DFT results

Within HISS, a vacant Al site near the interface of SiO₂ on both polar faces of Al₀.₂₅Ga₀.₇₅N (interface 1 (SiO₂ against metal-polar (0001) Al₀.₂₅Ga₀.₇₅N), 3.1 Å into Al₀.₂₅Ga₀.₇₅N, bonded to 4 N) (remark: one site in one model; not converged with the cell's size; the same calculation in HSE06 missed its lab check) is found to have an energy of the -1/-2 transition level relative to the valence-band edge of Al₀.₂₅Ga₀.₇₅N of 2.40 eV.
an interfacial N dangling bond backed by two Si and one Ga, with F added, in Si₃N₄ on the polar faces of Al₀.₂₅Ga₀.₇₅N (1.3 Å into amorphous Si₃N₄ from interface 1 (metal-polar Al₀.₂₅Ga₀.₇₅N(0001)/Si₃N₄)) was studied in HISS (remark: one site in one model; a lower structure may be missing; the passivant doesn't stay bonded at the defect; the defect moves or rebonds away from this site; the same calculation in HSE06 missed its lab check), where its energy of the -1/-2 transition level relative to the valence-band edge of Al₀.₂₅Ga₀.₇₅N equals 1.90 eV.